Computed values

[HSE06] In₃GaAs₃Sb (space group R3m, #160), neutral missing Ga atom, 32-atom supercell, referenced to the pure elements (remark: doubtful: it includes the strain energy of another functional's geometry): energy of formation = 3.26 eV
[SevenNet-l3i5 (machine-learned potential)] V₈N (100) (space group P4₂/mnm, #136), d_slab = 4.3 Å: E_surf = 2.34 J m-2
[mBEEF] K₂AuI₃Br₂ (space group P1̄, #2) (remark: doubtful: it includes the strain energy of another functional's geometry): ΔH_mix relative to K₂AuI₅ (C2/m) and K₂AuBr₅ (C2/m) = 7.700 meV/atom
[HSE06] PbZr₃O₇ (space group P2₁/m, #11): calculated E_gap = 4.26 eV